DFT results

compound & case & functional & remark & result \\
\hline
SiH3SiHSiH3 adsorbed on Si-terminated NbSi2(10-12) & - & optB88-vdW//rev-vdW-DF2 & the same calculation in rev-vdW-DF2 missed its lab check; some starts fell apart, so it may be short-lived & formation energy (against SiH4(g) and H2(g)) -1.25 eV \\
self-trapped holes (a peroxide at charge +2) in amorphous Ga-Zn oxide (Ga:Zn = 2:1) & on atoms within a few Å of an O site at the top of the valence band, originally bonded to Ga at 1.86 Å, Zn at 1.88 Å, Zn at 2.00 Å, Fermi level at the conduction band minimum, against the perfect film & DD-PBE0 & a learned potential made the glass; not checked against measurements, and a related check on crystals missed; one site in one model; includes a lasting rearrangement of the glass & formation energy (charge +2) 5.87 eV \\
MoO(OH)Br$_{2}$ on Si-terminated hexagonal MoSi$_{2}$(10$\bar{1}$1) & - & r2SCAN+rVV10//rev-vdW-DF2 & the same calculation in rev-vdW-DF2 missed its lab check & formation energy (against Mo(s), HBr(g), H2O(g) and H2(g)) -4.14 eV \\
CCCCC adsorbed on Al/Sc-terminated Al3Sc(111) & - & r2SCAN+rVV10//rev-vdW-DF2 & the same calculation in rev-vdW-DF2 missed its lab check & formation energy (against CH4(g) and H2(g)) 9.32 eV \\
cyclo[C(C(CH2)2)CCHC(CH3)CHCH] adsorbed on Ru(10-15) & - & optB88-vdW//rev-vdW-DF2 & the same calculation in rev-vdW-DF2 missed its lab check & formation energy (against CH4(g) and H2(g)) 7.00 eV \\
Mo((CH3)3CNH2)((CH3)3CN)(NH2) adsorbed on Mo/N-terminated β-Mo2N(001) & - & r2SCAN+rVV10//rev-vdW-DF2 & the same calculation in rev-vdW-DF2 missed its lab check & formation energy (against Mo(s), CH4(g), NH3(g) and H2(g)) 2.81 eV \\
a-In-Ga-Zn-O (In:Ga:Zn = 1:2:1) containing an O_i defect & at a site where it rests at charge 0 as a peroxide ion, with O bonded to Ga at 1.91 Å, Zn at 1.94 Å, and O bonded to Ga at 1.87 Å, Fermi level at the conduction band minimum, against ½O2 & HISS & a learned potential made the glass; not checked against measurements, and a related check on crystals missed; a single hole may be bound too weakly; one site in one model & formation energy (charge -1) -0.39 eV \\
ring-C6 adsorbed on Al-terminated γ-TiAl(110) & ring-C6: a ring of bare carbon atoms & RPBE//rev-vdW-DF2 & the same calculation in rev-vdW-DF2 missed its lab check; the surface itself rearranges & formation energy (against CH4(g) and H2(g)) 11.68 eV \\
NCCN adsorbed on Rh(211) & - & optB88-vdW//rev-vdW-DF2 & the same calculation in rev-vdW-DF2 missed its lab check & formation energy (against NH3(g), CH4(g) and H2(g)) 4.27 eV \\
CCH$_{2}$CH$_{2}$C adsorbed on Ir(211) with an O precoverage of 3.7 nm⁻² & supercell area of 1.09 nm² & r2SCAN+rVV10//rev-vdW-DF2 & the same calculation in rev-vdW-DF2 missed its lab check on clean surfaces & formation energy (against CH4(g) and H2(g)) 3.46 eV; change in adsorption energy from the clean surface (positive if weaker) 0.72 eV \\
Al(CH$_{3}$CH(CH$_{2}$)CH$_{3}$)(CH$_{3}$) adsorbed on Al-terminated Al$_{3}$Ti(110) & - & r2SCAN+rVV10//rev-vdW-DF2 & the same calculation in rev-vdW-DF2 missed its lab check; some starts fell apart, so it may be short-lived & formation energy (against Al(s), CH4(g) and H2(g)) 2.58 eV \\
CH$_{3}$NCN adspecies on the Si termination of CoSi$_{2}$(111) & - & rev-vdW-DF2 & this method missed its lab check & formation energy (against CH4(g), NH3(g) and H2(g)) 3.14 eV \\
a-InGaZnO$_{4}$:Cl_i & at a site where it rests at charge -1 as a chloride ion, with Cl bonded to In at 2.58 Å, Fermi level at the conduction band minimum, against ½Cl2 & DFT-r2SCAN & a learned potential made the glass; not checked against measurements; one site in one model & formation energy (charge -1) -1.48 eV \\
SiN(CH$_{3}$)$_{2}$ adsorbate on the Si termination of TiSi(210) (axis convention b < c < a) & - & RPBE//rev-vdW-DF2 & the same calculation in rev-vdW-DF2 missed its lab check & formation energy (against CH4(g), NH3(g), SiH4(g) and H2(g)) 2.17 eV \\
SiClN(C(CH3)(NCH(CH3)2))(CH(CH3)2) adsorbed on Ni-terminated δ-Ni2Si(100) (axes b < a < c) & - & r2SCAN+rVV10//rev-vdW-DF2 & the same calculation in rev-vdW-DF2 missed its lab check & formation energy (against CH4(g), NH3(g), SiH4(g), HCl(g) and H2(g)) 3.58 eV \\
a-In-Zn-O (In:Zn = 5:1) containing an Cl_i defect & at a site where it is a chloride anion at net charge -1, Cl bound to In neighbors at 2.55 and 2.89 Å, electron chemical potential at the CBM, μ_Cl = ½μ(Cl$_{2}$) & DD-PBE0 & a learned potential made the glass; not checked against measurements; one site in one model & formation energy (charge -1) -0.86 eV \\